| Compound | Space group | Method | Result |
|---|---|---|---|
| C20H18F8I2N4O2 | P-1 | r2SCAN+rVV10 | mh* at 20° from [110] 6.3 m_e; mh* at 21° from [1−10] 9.3 m_e |
| Pb(SH)2 | Pm | r²SCAN | hole effective mass at 5° from the a axis 0.32 m_e; b-axis hole mass mh,b 0.44 m_e; mh at 5° to the (001) plane normal 1.2 m_e |